{"compound": "tetragonal ordered Mg0.4Zn0.6Te", "space_group": "I-4m2", "method": "B3PW91", "calculated band gap [eV]": 2.69}
{"compound": "tetragonal LaCoGa3", "space_group": "I4mm", "method": "r2SCAN", "electrical resistivity at 300 K [μΩ cm]": 48.4}
{"compound": "tetragonal CuPdNi2Ge2", "space_group": "P4mm", "method": "PBEsol", "bulk resistivity × MFP, c direction [10⁻¹⁶ Ω m²]": 16.22}
{"compound": "cubic Au3TaTe4", "space_group": "P-43m", "method": "r2SCAN", "theoretical density [g/cc]": 8.569, "average nearest-neighbor distance [angstrom]": 2.716, "lattice parameter along the a axis [angstrom]": 6.287, "mean distance between the gold site and the 4 closest atoms [angstrom]": 2.720}
{"compound": "orthorhombic Mg2Zn2STe3", "space_group": "Pmm2", "method": "PET-MAD-S 1.6 (machine-learned potential)", "atomic volume [Å³ per atom]": 28.3}
{"compound": "orthorhombic SrCaPt2Ga", "space_group": "Imm2", "system": "(010)-plane biaxial strain: -1.5%", "method": "r2SCAN", "lattice parameter along the a axis [angstrom]": 4.181, "lattice parameter b [angstrom]": 5.772, "c-axis length [angstrom]": 9.105, "theoretical density [g/cc]": 8.881, "average nearest-neighbor distance [angstrom]": 2.766, "smallest first-neighbour distance of calcium [angstrom]": 3.077}
{"compound": "cubic LiTaOsSi", "space_group": "F-43m", "method": "WC", "elastic constant C44 [GPa]": 142.0, "VRH Poisson's ratio": 0.295, "polycrystalline longitudinal elastic wave velocity v_l [km s⁻¹]": 5.304, "transverse sound velocity v_t of the polycrystalline aggregate [km s⁻¹]": 2.858, "Debye temperature derived from elastic moduli [K]": 396.5}
{"compound": "ScAsSe3", "space_group": "P21/m", "method": "r2SCAN", "atomic volume [Å³ per atom]": 24.9}
{"compound": "cubic TaRuSb", "space_group": "F-43m", "system": "under uniaxial strain of +3.6% in the [001] direction, other dimensions fixed", "method": "LDA", "calculated minimum direct energy gap [eV]": 1.693}
{"compound": "orthorhombic Ga3AlNP3", "space_group": "Pmm2", "method": "PBEsol", "calculated minimum direct energy gap [eV]": 0.702}
{"compound": "BaSrTeBr2", "space_group": "P2/m", "method": "HSE06+D3(BJ)", "bulk modulus B [GPa]": 21}
{"compound": "LaFeGa5", "space_group": "P4/mmm", "method": "LDA", "remark": "not the ground state; doubtful", "DOS within ~0.2 eV of E_F [states/eV per atom]": 0.470}
{"compound": "Rb2MnPbS4", "space_group": "I-42m", "method": "AM05", "remark": "not the ground state", "largest on-site spin moment [Bohr magnetons]": 4.225}
{"compound": "tetragonal ordered Mg0.5Zn0.5S", "space_group": "I-42d", "system": "under uniaxial strain of +3% in the [110] direction, other dimensions fixed", "method": "r2SCAN", "lowest ω_opt(Γ) (< 0 if imaginary) [cm⁻¹]": 104.7}
{"compound": "orthorhombic perovskite KNbO3", "system": "(001)-plane biaxial strain: -1.2%", "method": "DD-RSH-CAM", "calculated minimum direct energy gap [eV]": 5.511}
{"compound": "pyrite-type SiN2", "system": "+1.5% strain applied along the [110] axis", "method": "DD-RSH-CAM", "calculated band gap [eV]": 7.38}
{"compound": "cubic Ge6SiO8", "space_group": "F-43m", "method": "PBEsol", "ε(0)": 12.3}
{"compound": "rhombohedral MoV2S6", "space_group": "R-3", "method": "r²SCAN+rVV10", "DOS within ~0.2 eV of E_F [states/eV per atom]": 0.561, "shear modulus (VRH average) [GPa]": 35.19, "Hill Young's modulus E_H [GPa]": 85.35, "elastic constant C11 [GPa]": 185.8, "elastic constant C12 [GPa]": 24.51, "elastic constant C13 [GPa]": 20.41}
{"compound": "ScMoN3", "space_group": "Ama2", "system": "on the lattice of YMoN3", "method": "HSE06", "calculated minimum direct energy gap [eV]": 1.529}
{"compound": "CdSnZn2Te4", "space_group": "I-4", "system": "-1.5% uniaxial strain along [001]", "method": "GW (G₀W₀@HSE06)", "calculated minimum direct energy gap [eV]": 2.063}
{"compound": "NiAs-type BaO", "space_group": "P63/mmc", "observed": "BaO (rocksalt, Fm-3m): band gap 4.0 eV", "method": "mBJ", "calculated band gap [eV]": 3.83}
{"compound": "CsKAu2Se2", "space_group": "Amm2", "method": "mBEEF", "atomic volume [Å³ per atom]": 36.4}
{"compound": "trigonal Ti5S2Se6Te2", "space_group": "P3m1", "system": "(0001)-plane biaxial strain: -1%", "method": "rVV10", "remark": "without LO-TO splitting", "highest phonon wavenumber at q = 0 (without LO–TO splitting) [cm⁻¹]": 348}
{"compound": "tetragonal Ti3Au", "space_group": "I4/mmm", "method": "HSE06", "remark": "doubtful: it includes the strain energy of another functional's geometry", "heat of formation [eV per atom]": -0.20}